Relaxed structures from a DFT study of Os on Ga's site in GaAs (F-43m)

They can include metastable forms and reference structures, such as a clean host or a free molecule. Learned potentials proposed many of the starting structures, and made any amorphous part.

A periodic cell (As128Ga127Os, charge +1), relaxed in r2SCAN:
256
Lattice="-11.3358 11.3358 11.3358 11.3358 -11.3358 11.3358 11.3358 11.3358 -11.3358" pbc="T T T"
Ga 11.308 8.499 -8.499
Ga 8.498 11.309 -8.499
As 7.081 7.082 -7.081
As 12.753 7.094 -7.093
As 9.915 9.917 -7.073
As 7.093 12.754 -7.093
Ga 5.663 5.664 -5.663
Ga 11.327 5.672 -5.672
Ga 8.493 8.494 -5.658
Ga 5.671 11.329 -5.672
As 12.751 4.256 -4.256
As 4.255 12.752 -4.256
As 7.081 4.249 -4.248
As 4.247 7.082 -4.248
As 9.916 7.083 -4.247
As 7.082 9.917 -4.247
Ga 5.668 2.83 -2.829
Ga 11.333 2.837 -2.836
Ga 16.993 2.842 -2.842
Ga 2.829 5.669 -2.829
Ga 8.498 5.664 -2.83
Ga 14.165 5.672 -2.836
Ga 5.663 8.499 -2.83
Ga 11.333 8.501 -2.83
Ga 2.836 11.334 -2.836
Ga 8.5 11.335 -2.83
Ga 5.671 14.166 -2.836
Ga 2.841 16.994 -2.842
As 1.368 1.37 -1.369
As 7.088 1.417 -1.416
As 12.75 1.419 -1.418
As 18.408 1.419 -1.419
As 4.241 4.242 -1.417
As 9.919 4.251 -1.416
As 15.582 4.253 -1.418
As 1.415 7.089 -1.416
As 7.078 7.08 -1.415
As 12.751 7.085 -1.416
As 4.25 9.92 -1.416
As 9.916 9.917 -1.415
As 1.418 12.751 -1.418
As 7.084 12.752 -1.416
As 4.252 15.583 -1.418
As 1.418 18.409 -1.419
Os -0.001 0 0.001
Ga 5.676 0 0
Ga 11.335 0 0
Ga 16.994 0 0
Ga 2.836 2.837 0.028
Ga 8.504 2.835 0.002
Ga 14.166 2.835 -0.001
Ga -0.001 5.677 0.001
Ga 5.663 5.664 0.008
Ga 11.335 5.668 0
Ga 2.833 8.505 0.002
Ga 8.498 8.499 0.002
Ga -0.001 11.336 0
Ga 5.667 11.336 0
Ga 2.833 14.167 -0.001
Ga -0.001 16.995 0
As 1.368 -1.37 1.37
As 7.088 -1.417 1.417
As 12.75 -1.419 1.419
As 18.408 -1.419 1.42
As -1.371 1.37 1.37
As 4.261 1.419 1.42
As 9.919 1.419 1.419
As 15.582 1.417 1.417
As 1.418 4.262 1.42
As 7.087 4.253 1.419
As 12.751 4.251 1.417
As -1.418 7.089 1.417
As 4.251 7.088 1.419
As 9.918 7.085 1.417
As 1.418 9.92 1.419
As 7.084 9.919 1.417
As -1.42 12.751 1.419
As 4.25 12.752 1.417
As 1.415 15.583 1.417
As -1.42 18.409 1.42
Ga 5.668 -2.83 2.83
Ga 11.333 -2.837 2.837
Ga 16.993 -2.842 2.842
Ga 2.836 0.027 2.837
Ga 8.504 0.001 2.835
Ga 14.166 -0.001 2.835
Ga 0.026 2.837 2.837
Ga 5.676 2.842 2.842
Ga 11.336 2.837 2.837
Ga 17.002 2.83 2.83
Ga -2.831 5.669 2.831
Ga 2.841 5.677 2.843
Ga 8.504 5.672 2.837
Ga 14.171 5.664 2.831
Ga 0 8.505 2.835
Ga 5.67 8.505 2.837
Ga 11.336 8.501 2.832
Ga -2.838 11.334 2.837
Ga 2.836 11.338 2.837
Ga 8.5 11.337 2.832
Ga -0.002 14.167 2.835
Ga 5.663 14.173 2.831
Ga -2.843 16.994 2.842
Ga 2.829 17.003 2.83
As 7.081 -4.249 4.249
As 4.241 -1.418 4.242
As -1.419 4.242 4.242
As 15.589 4.249 4.249
As -4.25 7.082 4.249
As 12.753 7.083 4.248
As 9.918 9.919 4.248
As 7.082 12.754 4.248
As 4.247 15.59 4.249
As 12.751 -4.256 4.257
As 9.919 -1.417 4.251
As 15.582 -1.418 4.253
As 1.418 1.419 4.263
As 7.087 1.418 4.253
As 12.751 1.417 4.251
As 4.253 4.254 4.255
As 9.919 4.256 4.257
As 1.417 7.089 4.253
As 7.086 7.087 4.254
As -1.418 9.92 4.251
As 4.255 9.92 4.257
As -4.257 12.752 4.257
As 1.415 12.752 4.251
As -1.42 15.583 4.253
Ga 5.663 -5.664 5.664
Ga 11.328 -5.672 5.673
Ga 2.829 -2.83 5.669
Ga 8.498 -2.831 5.665
Ga 14.165 -2.837 5.672
Ga -0.001 0 5.678
Ga 5.663 0.007 5.664
Ga 11.335 0 5.668
Ga -2.831 2.83 5.669
Ga 2.841 2.842 5.678
Ga 8.504 2.837 5.672
Ga 14.171 2.831 5.665
Ga -5.665 5.664 5.664
Ga 0.006 5.664 5.664
Ga 5.671 5.672 5.672
Ga 11.342 5.672 5.673
Ga -2.832 8.499 5.665
Ga 2.835 8.505 5.672
Ga 8.505 8.506 5.668
Ga -5.673 11.329 5.673
Ga -0.001 11.336 5.668
Ga 5.671 11.343 5.673
Ga -2.838 14.166 5.672
Ga 2.829 14.173 5.665
As 7.081 -7.082 7.082
As 12.753 -7.094 7.094
As 4.247 -4.249 7.082
As 9.916 -4.247 7.084
As 1.416 -1.417 7.089
As 7.079 -1.416 7.08
As 12.751 -1.416 7.085
As -1.418 1.417 7.089
As 4.252 1.418 7.089
As 9.918 1.416 7.085
As -4.25 4.249 7.083
As 12.753 4.247 7.084
As 1.417 4.253 7.089
As 7.086 4.254 7.088
As -7.083 7.082 7.082
As -1.417 7.08 7.08
As 4.253 7.087 7.088
As 9.917 7.094 7.094
As -4.249 9.917 7.084
As 1.415 9.919 7.085
As 7.093 9.918 7.094
As -7.095 12.754 7.094
As -1.417 12.753 7.085
As 4.246 12.754 7.084
Ga 11.308 -8.499 8.5
Ga 8.493 -5.658 8.494
Ga 5.663 -2.831 8.5
Ga 11.333 -2.831 8.502
Ga 2.833 0.001 8.505
Ga 8.498 0.002 8.499
Ga 0 2.835 8.505
Ga 5.671 2.837 8.506
Ga 11.336 2.831 8.502
Ga -2.832 5.664 8.5
Ga 2.836 5.672 8.506
Ga 8.505 5.667 8.506
Ga -5.66 8.494 8.494
Ga 0 8.499 8.499
Ga 5.666 8.506 8.506
Ga 11.362 8.499 8.5
Ga -8.5 11.309 8.5
Ga -2.832 11.335 8.502
Ga 2.83 11.337 8.502
Ga 8.498 11.363 8.5
As 9.915 -7.074 9.917
As 7.082 -4.247 9.918
As 4.25 -1.417 9.92
As 9.916 -1.415 9.918
As 1.418 1.419 9.921
As 7.084 1.416 9.92
As 9.918 4.247 9.92
As -1.418 4.251 9.92
As 4.255 4.256 9.92
As -4.249 7.083 9.918
As 1.415 7.085 9.92
As 7.093 7.094 9.918
As -7.075 9.917 9.917
As -1.417 9.917 9.918
As 4.246 9.919 9.92
As 9.965 9.966 9.967
Ga 8.498 -8.499 11.309
Ga 5.671 -5.672 11.329
Ga 2.836 -2.837 11.335
Ga 8.5 -2.831 11.335
Ga -0.001 0 11.336
Ga 5.667 0 11.336
Ga -2.838 2.837 11.335
Ga 2.836 2.837 11.338
Ga 8.5 2.831 11.337
Ga -5.673 5.672 11.329
Ga -0.001 5.668 11.336
Ga 5.671 5.672 11.343
Ga -8.5 8.499 11.309
Ga -2.832 8.501 11.335
Ga 2.83 8.501 11.337
Ga 8.498 8.499 11.363
As 7.093 -7.094 12.754
As 4.255 -4.256 12.752
As 1.418 -1.419 12.752
As 7.084 -1.416 12.753
As -1.42 1.419 12.752
As 4.25 1.417 12.753
As 7.082 4.247 12.755
As -4.257 4.256 12.752
As 1.415 4.251 12.753
As -7.095 7.094 12.754
As -1.417 7.085 12.753
As 4.246 7.083 12.755
Ga 5.67 -2.837 14.167
Ga 2.833 -0.001 14.167
Ga -0.002 2.834 14.167
Ga 5.663 2.831 14.173
Ga -2.838 5.672 14.167
Ga 2.829 5.664 14.173
As 4.251 -1.418 15.584
As 1.415 1.417 15.583
As 4.247 4.248 15.59
As -1.42 4.253 15.584
Ga 2.841 -2.842 16.995
Ga -0.001 0 16.995
Ga -2.843 2.842 16.995
Ga 2.829 2.83 17.003
As 1.418 -1.419 18.41
As -1.42 1.419 18.41

A periodic cell (As128Ga127Os, net moment 1 μB), relaxed in r2SCAN:
256
Lattice="-11.3358 11.3358 11.3358 11.3358 -11.3358 11.3358 11.3358 11.3358 -11.3358" pbc="T T T"
Ga 11.343 8.527 -8.504
Ga 8.518 11.322 -8.519
As 7.083 7.088 -7.084
As 12.757 7.096 -7.088
As 9.919 9.919 -7.077
As 7.099 12.75 -7.099
Ga 5.667 5.667 -5.667
Ga 11.334 5.676 -5.672
Ga 8.499 8.501 -5.664
Ga 5.675 11.334 -5.676
As 12.751 4.257 -4.254
As 4.255 12.754 -4.256
As 7.081 4.249 -4.25
As 4.247 7.079 -4.248
As 9.917 7.085 -4.248
As 7.082 9.918 -4.248
Ga 5.664 2.831 -2.831
Ga 11.335 2.836 -2.837
Ga 16.995 2.836 -2.838
Ga 2.831 5.658 -2.831
Ga 8.499 5.666 -2.833
Ga 14.168 5.668 -2.831
Ga 5.664 8.499 -2.833
Ga 11.335 8.503 -2.832
Ga 2.836 11.336 -2.836
Ga 8.499 11.337 -2.833
Ga 5.665 14.174 -2.835
Ga 2.829 17.019 -2.829
As 7.086 1.416 -1.417
As 12.751 1.418 -1.419
As 4.237 4.233 -1.413
As 9.919 4.251 -1.417
As 15.583 4.25 -1.416
As 1.415 7.078 -1.415
As 7.079 7.079 -1.416
As 12.752 7.086 -1.415
As 4.248 9.918 -1.417
As 9.916 9.919 -1.416
As 1.418 12.756 -1.418
As 7.081 12.755 -1.417
As 4.247 15.595 -1.418
As 1.411 18.444 -1.412
As 1.341 1.34 -1.341
Ga 5.671 0.001 0.005
Ga 11.335 0 0
Ga 2.818 2.802 0.011
Ga 8.503 2.833 -0.001
Ga 14.168 2.833 0.001
Ga 19.853 2.802 -0.011
Ga -0.001 5.655 0
Ga 5.659 5.658 0.001
Ga 11.335 5.668 0
Ga 17.011 5.658 0
Ga 2.831 8.498 -0.002
Ga 8.497 8.499 0
Ga -0.001 11.338 0
Ga 5.664 11.337 -0.001
Ga 2.831 14.176 -0.001
Ga -0.001 17.018 0
Os -0.001 22.583 0
As -1.342 1.34 1.342
As 7.089 -1.417 1.419
As 12.751 -1.417 1.42
As 18.412 -1.417 1.416
As 1.439 -1.333 1.44
As 4.262 1.415 1.429
As 9.92 1.418 1.419
As 15.584 1.416 1.417
As 1.418 4.242 1.419
As 18.433 4.233 1.413
As 7.087 4.25 1.416
As 12.752 4.251 1.417
As -1.416 7.078 1.416
As 4.247 7.081 1.415
As 9.918 7.086 1.416
As 1.412 9.916 1.413
As 7.081 9.919 1.415
As -1.419 12.756 1.418
As 4.246 12.756 1.414
As 1.414 15.595 1.415
As -1.413 18.444 1.412
Ga 5.676 -2.835 2.84
Ga 11.336 -2.836 2.838
Ga 17 -2.834 2.836
Ga 8.504 0 2.837
Ga 14.168 0.001 2.836
Ga 0.01 2.802 2.819
Ga 5.676 2.837 2.839
Ga 11.336 2.836 2.837
Ga 17.006 2.831 2.831
Ga -2.832 5.658 2.831
Ga 2.833 5.663 2.834
Ga 8.502 5.668 2.832
Ga 14.171 5.666 2.833
Ga -0.003 8.498 2.831
Ga 5.664 8.5 2.829
Ga 11.336 8.503 2.832
Ga -2.837 11.336 2.836
Ga 2.824 11.338 2.825
Ga 8.498 11.336 2.831
Ga -0.002 14.176 2.832
Ga 5.664 14.173 2.829
Ga -2.83 17.019 2.829
Ga 2.833 17.008 2.834
Ga 2.885 0.007 2.886
As -1.413 4.233 4.238
As 15.589 4.249 4.25
As -4.249 7.079 4.248
As 1.414 7.081 4.248
As 7.081 7.082 4.245
As 12.754 7.085 4.249
As -1.418 9.918 4.249
As 4.236 9.916 4.236
As 9.916 9.919 4.247
As 1.413 12.756 4.247
As 7.078 12.754 4.244
As -1.419 15.595 4.248
As 4.249 15.59 4.25
As 7.09 -4.254 4.254
As 12.751 -4.257 4.257
As 4.285 -1.426 4.285
As 9.921 -1.417 4.254
As 15.584 -1.418 4.253
As 1.428 1.415 4.263
As 7.091 1.418 4.257
As 12.752 1.419 4.254
As 4.252 4.249 4.253
As 9.92 4.256 4.254
As -4.257 12.754 4.256
Ga 5.645 11.338 5.646
Ga 5.668 -5.668 5.669
Ga 11.335 -5.678 5.676
Ga 2.839 -2.835 5.677
Ga 8.506 -2.836 5.672
Ga 14.168 -2.837 5.672
Ga 0.004 0.001 5.672
Ga 5.689 0.002 5.69
Ga 11.336 0.001 5.672
Ga -2.831 2.831 5.665
Ga 2.838 2.837 5.677
Ga 8.506 2.837 5.672
Ga 14.17 2.838 5.67
Ga -5.668 5.667 5.667
Ga 0 5.658 5.66
Ga 5.667 5.668 5.668
Ga 11.337 5.676 5.672
Ga -2.833 8.499 5.664
Ga 2.829 8.5 5.665
Ga 8.495 8.501 5.659
Ga -5.676 11.334 5.676
Ga -0.002 11.337 5.665
Ga 11.331 11.337 5.664
Ga -2.835 14.174 5.666
Ga 2.829 14.173 5.664
Ga 8.497 14.172 5.659
As 4.253 -4.254 7.091
As 9.921 -4.255 7.088
As 1.419 -1.417 7.089
As 7.099 -1.42 7.1
As 12.752 -1.418 7.087
As -1.418 1.416 7.087
As 4.257 1.418 7.092
As 9.922 1.42 7.089
As -4.25 4.249 7.082
As 1.415 4.25 7.088
As 7.086 4.254 7.086
As 12.754 4.259 7.088
As -7.084 7.088 7.084
As -1.417 7.079 7.079
As 4.244 7.082 7.082
As 9.914 7.095 7.088
As -4.249 9.918 7.083
As 1.414 9.919 7.082
As 7.05 9.91 7.051
As -7.1 12.75 7.1
As -1.418 12.755 7.082
As 4.243 12.754 7.079
As 9.906 12.751 7.074
As 7.083 15.585 7.084
Ga 8.449 11.343 8.45
Ga 8.502 -5.673 8.502
Ga 5.671 -2.836 8.507
Ga 11.337 -2.838 8.505
Ga 2.837 0 8.505
Ga 8.51 0.002 8.511
Ga -0.001 2.833 8.504
Ga 5.671 2.837 8.507
Ga 11.337 2.84 8.504
Ga -2.833 5.666 8.5
Ga 2.831 5.668 8.503
Ga 8.502 5.672 8.502
Ga -5.665 8.502 8.5
Ga -0.001 8.499 8.498
Ga 5.658 8.501 8.496
Ga 11.328 8.526 8.504
Ga -8.52 11.322 8.519
Ga -2.833 11.337 8.5
Ga 2.83 11.336 8.499
As 9.916 -7.094 9.917
As 7.087 -4.255 9.921
As 4.254 -1.417 9.922
As 9.923 -1.419 9.923
As 1.418 1.418 9.92
As 7.089 1.42 9.923
As -1.418 4.251 9.92
As 4.254 4.256 9.921
As 9.92 4.259 9.921
As -4.249 7.085 9.918
As 1.415 7.086 9.919
As 7.087 7.095 9.915
As -7.077 9.919 9.92
As -1.417 9.919 9.916
As 4.246 9.919 9.917
As 9.895 10.002 9.896
As 7.073 12.751 9.907
Ga 2.837 -2.836 11.336
Ga 8.504 -2.838 11.338
Ga -0.001 0 11.336
Ga 5.671 0.001 11.337
Ga -2.838 2.836 11.335
Ga 2.836 2.836 11.337
Ga 8.503 2.84 11.338
Ga -5.672 5.676 11.334
Ga -0.001 5.668 11.336
Ga 5.671 5.676 11.338
Ga -8.505 8.527 11.344
Ga -2.833 8.503 11.336
Ga 2.831 8.503 11.337
Ga 8.504 8.526 11.328
Ga 5.663 11.337 11.332
As 4.256 -4.257 12.752
As 1.419 -1.417 12.752
As 7.087 -1.418 12.753
As -1.42 1.418 12.752
As 4.254 1.419 12.753
As -4.255 4.257 12.751
As 1.417 4.251 12.753
As 7.088 4.259 12.755
As -7.089 7.096 12.757
As -1.416 7.086 12.753
As 4.248 7.085 12.755
Ga 5.671 -2.837 14.169
Ga 2.836 0.001 14.169
Ga 0 2.833 14.169
Ga 5.669 2.838 14.171
Ga -2.832 5.668 14.169
Ga 2.832 5.666 14.172
As 4.252 -1.418 15.585
As 1.416 1.416 15.585
As 4.249 4.249 15.59
As -1.416 4.25 15.584
Ga 2.835 -2.834 17
Ga 2.83 2.831 17.007
As 1.415 -1.417 18.413
As 1.412 4.233 18.434
Ga -0.012 2.802 19.853

A periodic cell (As128Ga127Os, charge -1, net moment 2 μB), relaxed in r2SCAN:
256
Lattice="-11.3358 11.3358 11.3358 11.3358 -11.3358 11.3358 11.3358 11.3358 -11.3358" pbc="T T T"
Ga 11.335 8.502 -8.5
Ga 8.498 11.338 -8.498
As 12.752 7.084 -7.083
As 9.917 9.918 -7.083
Ga 5.669 5.668 -5.663
Ga 11.336 5.667 -5.663
Ga 8.501 8.5 -5.663
Ga 8.498 14.166 -5.669
As 4.25 7.089 -4.252
As 7.081 9.92 -4.252
As 9.917 12.751 -4.25
As 7.081 15.583 -4.254
As 7.087 4.251 -4.245
As 12.752 4.251 -4.246
As 9.918 7.082 -4.245
As 12.752 9.915 -4.247
Ga 5.675 2.83 -2.826
Ga 11.339 2.831 -2.821
Ga 2.838 5.668 -2.832
Ga 8.511 5.658 -2.819
Ga 14.176 5.67 -2.834
Ga 5.67 8.499 -2.831
Ga 11.339 8.494 -2.826
Ga 8.501 11.331 -2.832
Ga 5.657 14.165 -2.844
As 1.418 1.417 -1.416
As 7.093 1.412 -1.408
As 12.752 1.418 -1.404
As 18.42 1.419 -1.417
As 9.925 4.244 -1.401
As 4.256 4.251 -1.414
As 15.606 4.257 -1.434
As 7.088 7.081 -1.413
As 12.757 7.076 -1.408
As 4.25 9.92 -1.42
As 9.918 9.913 -1.414
As 7.08 12.752 -1.421
As 4.247 15.583 -1.42
As 1.415 18.421 -1.417
Ga -0.001 0.005 0.006
Ga 16.999 0.006 0.005
Ga 2.838 2.833 0.001
Ga 8.53 2.806 0.029
Ga 14.176 2.857 -0.006
Ga 11.363 5.639 0.029
Ga 0.002 5.67 -0.002
Ga 5.682 5.658 0.01
Ga 2.838 8.5 0
Ga 8.511 8.487 0.01
Ga 0.003 11.338 -0.003
Ga 5.669 11.331 0
Ga 11.336 11.331 0.001
Ga 2.832 14.166 -0.003
Ga 8.499 14.167 -0.002
Ga 5.664 16.998 -0.003
Ga 2.831 19.835 0
As 1.417 -1.416 1.419
As 18.417 -1.414 1.421
As -1.42 1.42 1.421
As 4.255 1.417 1.418
As 15.581 1.422 1.409
As 7.1 4.244 1.424
As 1.419 4.251 1.417
As -1.416 7.085 1.417
As 4.256 7.082 1.417
As 9.925 7.069 1.424
As 1.418 9.918 1.416
As 7.087 9.913 1.417
As 12.752 9.914 1.418
As -1.414 12.756 1.415
As 4.251 12.751 1.416
As 9.918 12.75 1.417
As 1.414 15.583 1.415
As -1.418 18.421 1.419
As 4.242 18.411 1.416
As 9.965 1.399 1.463
As 12.77 4.205 1.464
Ga 11.333 -2.822 2.832
Ga 16.992 -2.823 2.839
Ga 2.838 0.001 2.833
Ga 8.495 -0.007 2.811
Ga 14.132 0.037 2.833
Ga 0 2.834 2.834
Ga 5.68 2.831 2.838
Ga 16.991 2.836 2.832
Os 11.295 2.874 2.794
Ga 2.838 5.667 2.835
Ga 14.176 5.674 2.811
Ga 0.001 8.502 2.834
Ga 5.675 8.494 2.838
Ga 11.339 8.489 2.838
Ga -2.829 11.341 2.834
Ga 2.835 11.334 2.835
Ga 8.502 11.331 2.835
Ga 0 14.17 2.835
Ga 5.667 14.168 2.834
Ga -2.836 17.006 2.837
Ga 2.828 16.998 2.834
Ga 8.53 5.639 2.862
As 7.084 -4.251 4.25
As 12.751 -4.245 4.25
As 9.91 -1.412 4.246
As 15.569 -1.399 4.245
As 18.414 1.418 4.25
As 12.662 1.507 4.161
As -1.42 4.247 4.248
As 15.581 4.259 4.246
As -4.252 7.085 4.25
As 18.416 -4.247 4.252
As 4.253 -1.416 4.25
As 1.418 1.416 4.252
As 7.097 1.418 4.251
As 9.965 4.205 4.269
As 4.255 4.251 4.251
As 1.418 7.084 4.251
As 7.093 7.076 4.256
As 12.752 7.072 4.251
As -1.416 9.92 4.252
As 4.254 9.915 4.251
As 9.919 9.914 4.251
As -4.25 12.753 4.253
As 1.417 12.752 4.253
As 7.085 12.751 4.251
As -1.418 15.587 4.254
As 4.25 15.585 4.252
Ga 11.334 0.037 5.631
Ga 14.132 2.835 5.631
Ga 5.67 -5.667 5.666
Ga 11.339 -5.664 5.666
Ga 2.836 -2.831 5.666
Ga 8.506 -2.829 5.662
Ga 14.168 -2.825 5.667
Ga 0.001 -0.002 5.67
Ga 5.676 0.008 5.66
Ga 16.994 0.001 5.667
Ga 2.838 2.835 5.668
Ga 8.495 2.857 5.675
Ga -0.001 5.662 5.663
Ga 5.667 5.67 5.675
Ga 11.312 5.674 5.675
Ga 16.999 5.663 5.662
Ga -2.835 8.499 5.666
Ga 2.831 8.504 5.671
Ga 8.499 8.502 5.675
Ga 14.162 8.493 5.66
Ga -0.002 11.336 5.672
Ga 5.665 11.338 5.671
Ga 11.334 11.332 5.668
Ga -2.834 14.169 5.673
Ga 2.833 14.171 5.672
As 12.754 -7.084 7.086
As 4.253 -4.248 7.082
As 9.922 -4.248 7.082
As 7.088 -1.414 7.082
As 12.746 -1.399 7.068
As 4.253 1.418 7.085
As 9.91 1.422 7.08
As 15.569 1.423 7.068
As 1.417 4.249 7.084
As 7.067 4.257 7.105
As 12.747 4.259 7.08
As -1.419 7.075 7.077
As 4.247 7.088 7.088
As 9.912 7.102 7.105
As 15.583 7.082 7.082
As -4.255 9.916 7.082
As 1.416 9.919 7.088
As 7.081 9.922 7.088
As 12.751 9.916 7.085
As -7.082 12.753 7.089
As -1.417 12.753 7.09
As 4.25 12.754 7.088
Ga 11.337 -8.502 8.502
Ga 8.507 -5.665 8.498
Ga 5.672 -2.829 8.498
Ga 11.34 -2.823 8.491
Ga 2.836 0.002 8.5
Ga 8.506 0.006 8.498
Ga 14.168 0.001 8.493
Ga 0 2.833 8.502
Ga 5.658 2.839 8.512
Ga 11.333 2.836 8.49
Ga -2.838 5.662 8.498
Ga 2.831 5.669 8.505
Ga 8.493 5.676 8.508
Ga 14.164 5.663 8.498
Ga -5.673 8.497 8.498
Ga -0.006 8.492 8.493
Ga 5.663 8.506 8.507
Ga 11.33 8.511 8.512
Ga -2.837 11.329 8.502
Ga 2.826 11.344 8.511
Ga 8.501 11.338 8.505
Ga 5.678 14.175 8.493
As 9.92 -7.084 9.919
As 7.092 -4.246 9.914
As 12.753 -4.247 9.915
As 4.253 -1.413 9.916
As 9.922 -1.414 9.916
As 1.416 1.415 9.92
As 7.084 1.419 9.919
As 12.751 1.418 9.913
As -1.418 4.25 9.919
As 4.242 4.252 9.929
As 9.917 4.253 9.916
As -4.257 7.077 9.914
As 1.415 7.085 9.919
As 7.079 7.09 9.927
As -7.089 9.916 9.916
As -1.424 9.899 9.902
As 4.247 9.922 9.922
As 9.917 9.927 9.929
Ga 8.499 -8.499 11.337
Ga 5.673 -5.66 11.328
Ga 2.841 -2.834 11.334
Ga 8.507 -2.83 11.333
Ga 5.67 0.002 11.335
Ga 2.828 2.834 11.342
Ga 8.502 2.837 11.334
Ga -0.003 5.67 11.337
Ga 5.664 5.671 11.342
Ga 11.333 5.667 11.334
Ga -2.843 8.496 11.328
Ga 2.828 8.506 11.341
Ga 8.498 8.506 11.342
Ga -5.669 11.329 11.334
Ga -0.024 11.329 11.33
As 4.27 -4.234 12.747
As -4.268 9.899 12.747
As 1.411 9.924 12.745
As 7.081 -7.083 12.751
As 7.094 -1.408 12.752
As 4.25 1.416 12.755
As -4.252 4.25 12.753
As 1.414 4.253 12.757
As 7.084 4.251 12.754
As -1.419 7.088 12.751
As 4.247 7.088 12.757
Ga 8.499 -5.669 14.167
Ga 5.678 -2.825 14.165
Ga 2.833 -0.004 14.169
Ga 0 2.833 14.17
Ga 5.667 2.834 14.171
Ga -2.834 5.67 14.167
Ga 2.832 5.672 14.174
Ga -5.678 8.492 14.165
As 4.25 -1.419 15.586
As 1.417 1.415 15.588
As -1.414 4.253 15.584
As 4.251 4.252 15.589
Ga 5.665 -0.002 17.002
Ga -2.829 2.834 16.999
Ga 2.835 2.833 17.006
As -1.416 1.416 18.42
As -4.241 4.252 18.412
Ga 2.831 -0.002 19.835
